Calculated properties

Within r2SCAN+rVV10, (H3O)4(SO4)2·9H2O (Cm) is found to have an electron density-of-states effective mass of 0.54 m₀, a 300 K effective density of conduction-band states NC of 1e+19 cm⁻³, a gap to the next-higher conduction band of 0.80 eV, a hole effective mass mp* of 23 m₀, a hole DOS mass mdh of 17 m₀ and a 300 K effective density of valence-band states NV of 1.8e+21 cm⁻³.

Within r²SCAN, Ba2Mg12Si7 (#147) is found to have an electron density-of-states effective mass of 1.4 m₀, a 300 K effective density of conduction-band states NC of 4.1e+19 cm⁻³, a gap to the next-higher conduction band of 0.22 eV, a hole effective mass mp* of 0.68 m₀, a hole DOS mass mdh of 0.89 m₀ and a 300 K effective density of valence-band states NV of 2.1e+19 cm⁻³.

Within r2SCAN+U, GaMoO6Sr2 (#14) is found to have an electron density-of-states effective mass of 1.6 m₀, a 300 K effective density of conduction-band states NC of 5.1e+19 cm⁻³, an energy separation to the next conduction band of the same spin of 0.00 eV, an energy separation to the opposite-spin conduction band minimum of 0.60 eV, a hole effective mass mp* of 4.2 m₀ and a hole DOS mass mdh of 3.8 m₀.

Within r2SCAN+rVV10, Ra(OH)Br·2H2O (#129) is found to have an electron density-of-states effective mass of 0.36 m₀, a 300 K effective density of conduction-band states NC of 5.3e+18 cm⁻³, a gap to the next-higher conduction band of 0.12 eV, a hole effective mass mp* of 6.5 m₀, a hole DOS mass mdh of 9.4 m₀ and a 300 K effective density of valence-band states NV of 7.3e+20 cm⁻³.

Within r2SCAN+rVV10, AuHgRbSe2 (#13) is found to have an electron density-of-states effective mass of 0.43 m₀, a 300 K effective density of conduction-band states NC of 7.1e+18 cm⁻³, a gap to the next-higher conduction band of 0.18 eV, a hole effective mass mp* of 0.68 m₀, a hole DOS mass mdh of 0.72 m₀ and a 300 K effective density of valence-band states NV of 1.5e+19 cm⁻³.

C17H10N4O5 (C2/c) was studied in r2SCAN+rVV10, where its electron density-of-states effective mass equals 9.3 m₀, its 300 K effective density of conduction-band states NC equals 7.1e+20 cm⁻³, its gap to the next-higher conduction band equals 0.06 eV, its hole effective mass mp* equals 13 m₀, its hole DOS mass mdh equals 11 m₀ and its 300 K effective density of valence-band states NV equals 9.3e+20 cm⁻³.

C10H10B2N4 (#11) was studied in r2SCAN+rVV10, where its electron density-of-states effective mass equals 8.5 m₀, its 300 K effective density of conduction-band states NC equals 6.2e+20 cm⁻³, its gap to the next-higher conduction band equals 0.00 eV, its hole effective mass mp* equals 6.3 m₀, its hole DOS mass mdh equals 6.4 m₀ and its 300 K effective density of valence-band states NV equals 4.1e+20 cm⁻³.

C5H4Br2S4 (#14) was studied in r2SCAN+rVV10, where its electron density-of-states effective mass equals 7.3 m₀, its 300 K effective density of conduction-band states NC equals 4.9e+20 cm⁻³, its gap to the next-higher conduction band equals 0.00 eV, its hole effective mass mp* equals 5.2 m₀, its hole DOS mass mdh equals 6.9 m₀ and its 300 K effective density of valence-band states NV equals 4.5e+20 cm⁻³.